Calculated properties

Task: estimate the rev-vdW-DF2 result for a nanosheet of MgSnSi2O6 (space group R3, #146) (2-layer).
Answer: cleavage energy 0.22 J/m²

Q: What does HSE06+D3 give for a sheet of NaH3O2 (space group Pbca) (1 layer)?
A: The cleavage energy is 0.40 J/m².

Task: estimate the r²SCAN+rVV10 result for a nanosheet of silicon telluride (space group P-31m, #162) (1 layer thick).
Answer: cleavage energy 0.33 J/m²

Task: estimate the DFT-LDA result for a sheet of V2S (space group P4/nmm) (3 layers).
Answer: cleavage energy 0.59 J/m²

Task: estimate the HSE06+D3 result for a nanosheet of Cu2SnCl6 (space group R-3, #148) (2-layer).
Answer: cleavage energy 0.19 J/m²

Q: What does HSE06+D3 give for a sheet of TeSe2 (space group C2) (3 layers)?
A: The cleavage energy is 0.25 J/m².

Q: What does HSE06+D3 give for a nanosheet of ZrPt2S2Se4 (space group Cm, #8) (1 layer thick)?
A: The cleavage energy is 0.29 J/m².

Task: estimate the DFT-LDA result for a nanosheet of Sn4GeSe10 (space group C2/m, #12) (2-layer).
Answer: cleavage energy 0.21 J/m²